First-principles data

MEAM (force field) run on PtV [Pm-3m] finished: energy relative to the Pmma structure = 189.2 meV/atom